Q: What does DFT (PBEsol) give for Ag₃In₄Sb in Pm (+1.5% shear strain between [100] and [010])?
A: The average distance from each atom to its closest neighbor is 2.804 angstrom, the minimum first-shell distance around Sb is 2.803 angstrom and the maximum first-shell bond length around antimony is 3.003 angstrom.

Task: estimate the DFT (LDA) result for TaTiCrC in P3̄m1 (on the lattice of TaVCrC).
Answer: average distance from each atom to its closest neighbor 2.210 angstrom and average nearest-neighbor distance at the 3-coordinate Ti site 2.076 angstrom

Task: estimate the DFT (r2SCAN) result for LaTeCl in P4/nmm (-3.6% uniaxial strain along [110], other dimensions held).
Answer: average distance from each atom to its closest neighbor 3.089 angstrom, minimum first-shell distance around Cl 3.000 angstrom and maximum first-shell bond length around chlorine 3.223 angstrom

Q: What does DFT (LDA) give for rhombohedral lanthanum aluminate (+3% biaxial strain in the (0001) plane, other dimensions held)?
A: The average distance from each atom to its closest neighbor is 2.040 angstrom, the minimum first-shell distance around O is 1.927 angstrom and the maximum first-shell bond length around oxygen is 1.927 angstrom.

Q: What does DFT (PBEsol) give for PbGeSSe in Pmn21 (+1.5% shear strain between [001] and [100])?
A: The average distance from each atom to its closest neighbor is 2.680 angstrom, the minimum first-shell distance around Pb is 2.826 angstrom and the maximum first-shell bond length around lead is 3.150 angstrom.

Q: What does DFT (r2SCAN) give for indium antimonide in F4̄3m (on the lattice of GaSb)?
A: The average distance from each atom to its closest neighbor is 2.656 angstrom and the average nearest-neighbor distance at the 4-coordinate In site is 2.656 angstrom.

Q: What does DFT (PBEsol) give for Ta₂IrCo₅ in Amm2 (-3.6% biaxial strain in the (010) plane, other dimensions held)?
A: The average distance from each atom to its closest neighbor is 2.432 angstrom, the minimum first-shell distance around Ta is 2.439 angstrom and the maximum first-shell bond length around tantalum is 2.610 angstrom.

Q: What does DFT (PBE) give for GeSi2C3 in P3m1 (on the lattice of SnSi2C3)?
A: The average distance from each atom to its closest neighbor is 1.980 angstrom and the average nearest-neighbor distance at the 4-coordinate Ge site is 2.044 angstrom.

Task: estimate the DFT (LDA) result for zinc-blende indium arsenide in F4̄3m (+3.6% shear strain between [001] and [110]).
Answer: average distance from each atom to its closest neighbor 2.598 angstrom, minimum first-shell distance around As 2.598 angstrom and maximum first-shell bond length around arsenic 2.624 angstrom

Q: What does DFT (PBE) give for HfZr₃Si₂Ge₂ in Pm (on the lattice of HfTi3Si2Ge2)?
A: The average distance from each atom to its closest neighbor is 2.548 angstrom and the average nearest-neighbor distance at the 7-coordinate Zr site is 2.702 angstrom.

Task: estimate the DFT (PBEsol) result for silver gallium oxide in P6₃/mmc (on the lattice of AgAlO2).
Answer: average distance from each atom to its closest neighbor 1.969 angstrom and average nearest-neighbor distance at the 6-coordinate Ga site 1.949 angstrom

Task: estimate the DFT (PBEsol) result for Mg₄MnO₅ in I4/mmm (+2% biaxial strain in the (001) plane, other dimensions held).
Answer: average distance from each atom to its closest neighbor 2.114 angstrom, minimum first-shell distance around Mn 2.160 angstrom and maximum first-shell bond length around manganese 2.208 angstrom

Q: What does DFT (PBEsol) give for NiAs-type molybdenum mononitride (+2.25% shear strain between [1-100] and [11-20])?
A: The average distance from each atom to its closest neighbor is 2.154 angstrom, the minimum first-shell distance around N is 2.154 angstrom and the maximum first-shell bond length around nitrogen is 2.160 angstrom.

Q: What does DFT (PBEsol) give for W₂CoB₂ in Immm (+1% uniaxial strain along [100], other dimensions held)?
A: The average distance from each atom to its closest neighbor is 2.101 angstrom, the minimum first-shell distance around B is 1.882 angstrom and the maximum first-shell bond length around boron is 2.075 angstrom.

Q: What does DFT (PBEsol) give for Hf₃WO₈ in Pmmm (+3% biaxial strain in the (001) plane, other dimensions held)?
A: The average distance from each atom to its closest neighbor is 2.183 angstrom, the minimum first-shell distance around O is 2.170 angstrom and the maximum first-shell bond length around oxygen is 2.685 angstrom.

Task: estimate the DFT (r2SCAN) result for OsC2 in Pmmn (on the lattice of OsB2).
Answer: average distance from each atom to its closest neighbor 1.672 angstrom and average nearest-neighbor distance at the 3-coordinate C site 1.917 angstrom

Task: estimate the DFT (r2SCAN) result for 27R-silicon carbide in R3m (+3% biaxial strain in the (0001) plane, other dimensions held).
Answer: average distance from each atom to its closest neighbor 1.902 angstrom, minimum first-shell distance around C 1.898 angstrom and maximum first-shell bond length around carbon 1.932 angstrom

Task: estimate the DFT (PBEsol) result for alpha-lead fluoride (+1% biaxial strain in the (010) plane, other dimensions held).
Answer: average distance from each atom to its closest neighbor 2.419 angstrom, minimum first-shell distance around Pb 2.401 angstrom and maximum first-shell bond length around lead 2.637 angstrom

Q: What does DFT (PBE) give for Ti₃Bi in P6₃/mmc (+2% biaxial strain in the (0001) plane, other dimensions held)?
A: The average distance from each atom to its closest neighbor is 2.921 angstrom, the minimum first-shell distance around Ti is 2.876 angstrom and the maximum first-shell bond length around titanium is 3.245 angstrom.

Task: estimate the PBE+D3(BJ) result for HfZrV₂S₈ in P2/m (+2.25% shear strain between [010] and [100]).
Answer: average distance from each atom to its closest neighbor 2.408 angstrom, minimum first-shell distance around V 2.383 angstrom and maximum first-shell bond length around vanadium 2.400 angstrom

Task: estimate the DFT (PBE) result for In3GaO6 in R3 (-3% biaxial strain in the (0001) plane, other dimensions held).
Answer: average distance from each atom to its closest neighbor 2.030 angstrom, minimum first-shell distance around In 2.090 angstrom and maximum first-shell bond length around indium 2.257 angstrom

Task: estimate the DFT (PBE) result for RbFe₂S₃ in Cmcm (+1.6% uniaxial strain along [100], other dimensions held).
Answer: average distance from each atom to its closest neighbor 2.366 angstrom, minimum first-shell distance around S 2.135 angstrom and maximum first-shell bond length around sulfur 2.192 angstrom

Task: estimate the DFT (PBEsol) result for Si3Ge5 in Pm (+2% biaxial strain in the (010) plane, other dimensions held).
Answer: average distance from each atom to its closest neighbor 2.433 angstrom, minimum first-shell distance around Si 2.392 angstrom and maximum first-shell bond length around silicon 2.470 angstrom

Task: estimate the PBE+D3(BJ) result for WSSe in Pm (-3.6% biaxial strain in the (001) plane, other dimensions held).
Answer: average distance from each atom to its closest neighbor 2.428 angstrom, minimum first-shell distance around S 2.382 angstrom and maximum first-shell bond length around sulfur 2.394 angstrom